Calculated properties

Task: estimate the optB88-vdW//rev-vdW-DF2 result for the reaction Al(Me-amd)Cl2* → Al(Me-amd)Cl* + Cl* on Al/Co-terminated CoAl(110) (Me-amd: N,N'-dimethylacetamidinate) (remark: the same calculation in rev-vdW-DF2 missed its lab check; close to its periodic image, so may depend on the cell's size).
Answer: forward barrier E$_a$,fwd, referenced to the adsorbed reactant 0.23 eV and transition-state energy relative to the gas-phase reactant -1.78 eV

Q: What does HSE06 hybrid DFT give for H interstitial in amorphous In-Zn-O (In:Zn = 5:1) (model 2 (174 atoms/cell)) (remark: a learned potential made the glass; the activation energy is too high, to judge by measurements)?
A: The migration energy for long-range transport measured from the global-minimum site, charge state +1 is 1.16 eV.

Q: What does TASK on r²SCAN+rVV10 geometries give for 2H-MoSe$_2$ (space group P63/mmc) with Nb replacing 2% of the Mo atoms (3.2×10²⁰ cm⁻³) (bulk layered material, ordered neutral dopants, lattice constants fixed at pristine r2SCAN+rVV10 values, SOC neglected) (remark: not checked against measurements)?
A: The E$_{VBM}$ − E$_F$ (pristine host, rigid bands, equal hole concentration) is 0.190 eV and the Fermi-level density of states N(E$_F$) for the same number of holes in rigid host bands is 2.6e+21 per eV per cm³.

Q: What does PW6B95-D3(BJ)//ωB97X-D3(BJ) give for the reactant complex of the gas-phase reaction MoOF4 + cyclo[OSiH2OSiH2OSiH2OSiH2] → MoO(OSiH2OSiH2OSiH2OSiH2F)F3 (singlet; second reactant: a molecular model of a siloxane ring of four Si; surface modeled: silica) (remark: not checked against measurements)?
A: The H − H(separated reactants) at 298 K is -60.3 kJ/mol.

Task: estimate the r²SCAN+rVV10 result for the reaction Cl* + H2 → H* + HCl on Cu(100), with half a layer of Cl in fourfold hollows (c(2×2)) (1.01 nm² cell).
Answer: d$_{TS}$(H–Cl) of the bond formed in the reaction 1.44 angstrom, d$_{TS}$(H–Cu) of the bond formed in the reaction 1.67 angstrom, interatomic H–H distance at the TS for a bond that breaks 1.17 angstrom, Cl-Cu interatomic distance at the TS geometry (min. of 4 bonds broken in the reaction) 2.70 angstrom, longest of the 4 scissile Cl–Cu bond lengths in the TS geometry 3.32 angstrom and lower bound on the saddle-point imaginary frequency 218 cm⁻¹

Task: estimate the RPBE//rev-vdW-DF2 result for the reaction Ru(cyclo[C(CHCH3)CHCHCHCH])(dmpd)* → Ru(dmpd)* + cyclo[C(CHCH3)CHCHCHCH]* on Ru(0001) (dmpd: 2,4-dimethylpentadienyl) (remark: this method puts whole depositions too far uphill).
Answer: reaction energy with each species adsorbed separately -0.68 eV

Q: What does r²SCAN on HSE06 geometries give for As on Al's site in α-Al2O3 in R-3c (charge -3, spin 1/2, about C1 symmetry, nucleus: Al with 6 O at 1.85 to 2.02 Å, 2.67 Å from the atom with the most spin) (remark: this charge is never the stable one)?
A: The spin density integrated over the atom's Voronoi cell is 0.053 electrons.

Q: What does B2GP-PLYP-D3(BJ)//ωB97X-D3(BJ) give for the gas-phase dissociative ionization e⁻ + BH2(iPr) → BH2 + iPr⁺ + 2 e⁻ (remark: not checked against measurements)?
A: The reaction threshold energy from thermochemistry at 0 K is 11.40 eV.

Q: What does r²SCAN+rVV10 give for an IrAl/Hf$_{0.5}$Zr$_{0.5}$O$_2$/IrAl capacitor (polar Pca2_1 (001) film, (110) electrodes, short-circuited) (8 cation planes thick, ordered alloy, CsCl-type IrAl strained to fit the film, abrupt single-domain model, polarization counted from cubic fluorite, polarized from bottom to top, with one O vacancy in the outermost layer at the top interface, one per 79 Å², neutral cell, planes counted from the interface that the polarization points away from) (remark: not checked against measurements)?
A: The electronic density of states D(E$_F$) in cation layer 7 is 0.0043 per eV per cation and the electronic density of states D(E$_F$) in cation layer 8 is 0.061 per eV per cation.

Task: estimate the ωB97X-D3(BJ) result for an intermediate of the gas-phase silylation Ir(Me-amd)(CO)2 + SiH4 → Ir(SiH3)(CO)2 + HMe-amd (singlet, whose only reacting bonds are the old Ir-N and the new Ir-Si; HMe-amd: N,N'-dimethylacetamidine, Me-amd: N,N'-dimethylacetamidinate).
Answer: Ir–N separation for the bond that undergoes scission in the reaction 2.10 angstrom, Ir-N Mayer bond order (bond broken by the reaction) 0.85, H–Si separation for the bond that undergoes scission in the reaction 2.79 angstrom, H-Si Mayer bond order (bond broken by the reaction) 0.06, d(Ir–Si) for the bond formed by the reaction 2.40 angstrom and Mayer bond order of the Ir–Si bond formed in the reaction 0.84

Task: estimate the PBEsol on r²SCAN geometries result for the superlattice intrinsic stacking fault on the (111) plane of Cu$_3$Pt in Pm$\bar{3}$m (fault vector 1/3[$\bar{1}$$\bar{1}$2]) (remark: the same calculation in r2SCAN missed its lab check).
Answer: planar fault energy 37.0 mJ/m²

Q: What does HSE06 hybrid DFT give for potassium on a lattice site in c-Si (remark: this charge state isn't settled)?
A: The distance between K and its nearest neighbor Si in the +2 charge state is 2.96 angstrom and the potassium displacement from the lattice site in the +2 charge state is 0.48 angstrom.

Q: What does ωB97M-V without VV10//ωB97X-D3(BJ) give for gaseous B2H6 (name: diborane)?
A: The molecular dipole moment is 0.00 D.

Task: estimate the r²SCAN+rVV10 result for layered hexagonal (held flat) AlN with In on 8.33% of the cation sites, with the dopants confined to every second basal plane (stress-free, Al44In4N48 cell) (remark: not checked against measurements).
Answer: cell length a 3.324 angstrom and c 4.235 angstrom

Q: What does HSE06 on r²SCAN geometries give for a Zn atom (bonded to 4 O at 1.87 to 2.13 Å) in amorphous InGaZnO$_4$ cooled from the melt at 3 K/ps (defect-free, melt-quenched sample 2) (remark: such values missed their lab check; a learned potential made the glass)?
A: The nuclear quadrupole coupling constant C_Q of ⁶⁷Zn is 28.3 MHz.

Q: What does r²SCAN+rVV10 give for Hf(NEtMe)4 adsorbed on hydroxylated monoclinic HfO2(-111), with 2.3 terminal OH and 2.3 bridging OH per nm² (intact molecule, surface coverage 0.76 nm^-2) (remark: not checked against measurements)?
A: The E$_{ads}$ (negative for stable adsorption) is -2.51 eV.

Q: What does HSE06 + Boltzmann transport with a constant mean free path give for LiMgPdSb in F-43m (r2SCAN structure) (remark: the same calculation in r2SCAN missed its lab check; the lattice has imaginary phonons at 295 K in one or more functionals)?
A: The apparent carrier concentration from the magnitude of the mean Hall coefficient at 295 K is 0.919 ×10²² cm⁻³ and the carrier Hall mobility normalised to a mean free path of 1 nm at 295 K is 1.03 cm2/V·s.

Task: estimate the r²SCAN+rVV10 result for a ferroelectric Pca2_1 Hf$_{0.5}$Zr$_{0.5}$O$_2$(001) film sandwiched between Mo(110) electrodes under short-circuit conditions (8 cation planes thick, ordered alloy, bcc Mo strained to fit the film, abrupt single-domain model, polarization counted from cubic fluorite, with La in place of all the outermost cations and 1/2 O removed for each outermost cation at its top interface, polarized away from the top interface, at the interface that the polarization points toward) (remark: not checked against measurements; the film reconstructed here).
Answer: interfacial separation (outermost film cations to first electrode plane) 2.57 angstrom, buckling of the first electrode layer 0.40 angstrom, net Bader charge on the half of the electrode adjacent to the interface 0.63 e/nm², mean QTAIM charge of the outermost O atoms in the film -1.26 e and maximum protrusion of film oxygen beyond the film's outermost cations 1.25 angstrom

Q: What does a collision-limit estimate on CCSD(T)//PBE0-D3(BJ) give for the gas-phase reaction GaCl2(OSiH3) → GaCl2 + OSiH3 (remark: not checked against measurements)?
A: The log10 of an upper bound on the high-pressure rate constant in s⁻¹ at 200 °C is -30.4, the log10 of an upper bound on the high-pressure rate constant in s⁻¹ at 300 °C is -21.8 and the log10 of an upper bound on the high-pressure rate constant in s⁻¹ at 400 °C is -15.8.

Q: What does HSE06 on r²SCAN geometries give for an In atom (with a share of the trapped electrons; neighbours O at 2.21, 2.26, 2.31 and 2.65 Å; nearest metal Zn at 2.97 Å; 2.1 Å from the defect) at an O vacancy holding one H (charge -1; as H on metal; the missing O was bonded to 1 In, 1 Ga and 1 Zn; nearest metals Ga at 2.0 Å, In at 2.1 Å, Zn at 2.4 Å, In at 3.2 Å and Zn at 3.5 Å) in amorphous phase of In-Ga-Zn-O with 1:1:4 cation stoichiometry (remark: such values missed their lab check, which had only other elements; a learned potential made the glass; it may ionize in a larger cell; metals trap two of the electrons, and in HSE06 such forms are almost never as stable as charge +1)?
A: The C_Q(¹¹⁵In) is -231 MHz and the EFG asymmetry parameter η is 0.79.

Task: estimate the scalar-relativistic r²SCAN result for an isolated pair of neutral Se and Pd atoms (lowest electronic state found, spin-unrestricted).
Answer: ⟨S²⟩ value at R = 0.8 Å 0.00, ⟨S²⟩ value at R = 0.9 Å 0.00, ⟨S²⟩ value at R = 1 Å 2.01, ⟨S²⟩ value at R = 1.1 Å 2.01, ⟨S²⟩ value at R = 1.2 Å 2.01 and ⟨S²⟩ value at R = 1.3 Å 2.01

Task: estimate the r²SCAN+rVV10 result for germanium-doped Hf$_{0.5}$Zr$_{0.5}$O$_2$ in the polar Pca2_1 phase, Ge on 6.25% of cation sites (ε = -1% (biaxial), (111) film, Hf$_{15}$Zr$_{15}$Ge$_2$O$_{64}$ SQS supercell, uniform P reversal along the tetragonal-mediated path) (remark: not checked against measurements; the tetragonal structure is distorted).
Answer: polarisation switching barrier 30.6 meV per formula unit, ΔE(reversed − initial), same dopant site occupancy 4.6 meV per formula unit, P$_s$ = ΔP/2 along the c axis 46.9 μC cm⁻² and projection of the spontaneous electric polarisation onto the film normal 27.7 μC cm⁻²

Q: What does DD-PBE0 give for oxygen vacancy in amorphous Ga–Zn–O (Ga:Zn = 5:1) (structure 5, 174 atoms per cell, E$_F$ = E$_C$, μ = ½E(O$_2$)) (remark: a learned potential made the glass; not checked against measurements)?
A: The E$_{form}$ (q = +2, most stable site) is 4.51 eV and the E$_{form}$ (q = 0, most stable site) is 2.65 eV.

Q: What does optB88-vdW//rev-vdW-DF2 give for the reaction Rh(Cp)* + H* → Rh* + CpH* on Rh(211) (remark: this method puts whole depositions too far uphill)?
A: The reaction energy with each species adsorbed separately is 0.34 eV.

Task: estimate the PBE0-D3(BJ)//ωB97X-D3(BJ) result for the gas-phase dissociative ionization e⁻ + GeCl2(NMe2) → GeCl(NMe2)⁺ + Cl + 2 e⁻ (remark: not checked against measurements).
Answer: reaction threshold energy from thermochemistry at 0 K 10.35 eV

Q: What does r2SCAN meta-GGA give for B at the coincidence interface of Ru(0001) with β-Si$_3$N$_4$(0001) (1 solute per 1.58 nm², 25:3 surface unit cell match, twist angle 30°, Si$_3$N$_4$ strain 2.6% and 2.6%) (remark: not checked against measurements; an idealized interface, with no sites tried inside the Si3N4)?
A: The impurity segregation energy at the preferred site with respect to an interstitial position in bulk Ru (negative = exothermic) is -1.84 eV.

Q: What does RPBE on r²SCAN+rVV10 geometries give for one Zr atom on a perfect, vacancy-free 1H-MoS$_2$ ML sheet (freestanding) (remark: not checked against measurements; a trap on the path costs more to leave)?
A: The permeation barrier across the sheet, referenced to the landing site is 2.90 eV.

Q: What does optB88-vdW//rev-vdW-DF2 give for CHNH$_2$* → NH$_2$* + CH* on Si-terminated PtSi(011) (b < a < c) (remark: the same calculation in rev-vdW-DF2 missed its lab check)?
A: The forward barrier E$_a$,fwd, referenced to the adsorbed reactant is 1.21 eV.

Q: What does rev-vdW-DF2 give for SiCH3 adsorbed on Si-terminated MnP-type RhSi(011) (axes b < a < c)?
A: The shortest Si–Rh bond length between adsorbate and surface is 2.42 angstrom, the shortest bond between an Si atom of the adsorbate and an Si atom of the surface is 2.48 angstrom, the intramolecular C–H bond length of the adsorbed species is 1.10 angstrom and the intramolecular C–Si bond length of the adsorbed species is 1.89 angstrom.

Q: What does harmonic transition-state theory on r²SCAN+rVV10//rev-vdW-DF2 give for CH$_3$O(ads) → HCHO(ads) + H(ads) on NiSi(010) (Ni/Si termination, b < a < c) (remark: the same calculation in rev-vdW-DF2 missed its lab check on barriers)?
A: The log10 k$_f$(200 °C) in s⁻¹ is 0.5, the log10 k$_f$(300 °C) in s⁻¹ is 2.4, the log10 k$_f$(400 °C) in s⁻¹ is 3.8 and the log10 of the reverse reaction rate per site in s⁻¹ at unit coverages and 300 °C is -1.7.

Task: estimate the r²SCAN+rVV10 result for zinc blende Al0.75Sc0.25N with P on 8.33% of the anion sites (stress-free, one quasi-random Al36Sc12P4N44 cell) (remark: not checked against measurements).
Answer: cell length a 4.572 angstrom

Task: estimate the r²SCAN-D4/SMD//B3LYP-D4 result for the aqueous cleavage of the Si-O bond of Si(CH3)-O at a corner of the cage Si4O6, whose other corners bear H (a cluster model of a low-k organosilicate) by acid hydrolysis with H3O⁺ (with 3 extra explicit water molecules and 1 M etchant, via an associative route other than the lowest route identified) (remark: this method missed its lab check; probably too high, as the hydronium must stay beside the bond).
Answer: Gibbs free energy of activation ΔG‡ at 25 °C for the greatest climb from the reactants or any previously reached minimum 85.0 kJ/mol